crystal, system, functional, remark, core-level O 1s binding-energy shift (relative to its element's mean in the defect-free film) [eV]
amorphous InGaZnO₄ cooled from the melt at 270 K/ps, "O atom (neighbours Zn at 2.07 Å (which has 4 O), In at 2.12 Å (6 O), In at 2.15 Å (6 O), In at 2.17 Å (5 O)), non-defective cell, melt-quench realization 5", HSE06 ΔSCF on r2SCAN geometries, not checked against measurements; a learned potential made the glass, 0.04